w-AlN:(Hf,C) with Hf substituting 8.33% of cations and C substituting 8.33% of anions, cell relaxed to zero stress, single Al44Hf4C4N44 SQS, all units switched together via the layered hexagonal phase by r²SCAN (remark: the same calculation in r2SCAN+rVV10 missed its lab check; real films switch at far lower fields) -> intrinsic coercive field from the maximum slope of the switching path, forward 26.8 MV/cm, E_c,int from the path's maximum slope, backward direction 24.2 MV/cm